Calculated properties

| Compound | Space group | Case | Functional | Result |
|---|---|---|---|---|
| MgO | Fm-3m, cubic | Li-H pair (Li<sub>Mg</sub>–H<sub>i</sub>), q = 0, point group Cs | PBEsol at r2SCAN's lattice | H-O bond distance at the defect site 0.996 Å; H···O distance from the defect H atom to the nearest acceptor it points toward 1.94 Å; Li-H bond distance at the defect site 1.732 Å |
| diamond cubic Si | Fd-3m, cubic | Ga-Ni pair (Ga<sub>Si</sub>–Ni<sub>i</sub>), most favourable atomic arrangement for each defect charge | hybrid DFT (HSE06) | ΔE<sub>form</sub> at ε<sub>vol</sub> = -1.5% (hydrostatic), q = -1, E<sub>F</sub> at VBM 63 meV; ΔE<sub>form</sub> at ε<sub>vol</sub> = +1.5% (hydrostatic), q = -1, E<sub>F</sub> at VBM -64 meV; formation energy shift for q = -1 at E<sub>F</sub> = E<sub>V</sub> under -2% in-plane biaxial strain on (001), energetically preferred orientation 2 meV; formation energy shift for q = -1 at E<sub>F</sub> = E<sub>V</sub> under +2% in-plane biaxial strain on (001), energetically preferred orientation -280 meV; E<sub>form</sub>(ε = -1%) − E<sub>form</sub>(ε = 0), uniaxial σ ∥ [110], q = -1, E<sub>F</sub> = E<sub>V</sub>, lowest-energy orientation -53 meV; E<sub>form</sub>(ε = +1%) − E<sub>form</sub>(ε = 0), uniaxial σ ∥ [110], q = -1, E<sub>F</sub> = E<sub>V</sub>, lowest-energy orientation -71 meV |